{"formula": "MoV2TaC4", "sg": "Pmm2", "xc": "SOGGA", "density of states within about 0.2 eV of the Fermi energy [states/eV per atom]": 0.471}
{"formula": "ReV", "sg": "Pm-3m, #221", "xc": "WC", "density of states within about 0.2 eV of the Fermi energy [states/eV per atom]": 0.490, "Fermi-surface average of vF [10⁵ m/s]": 5.108}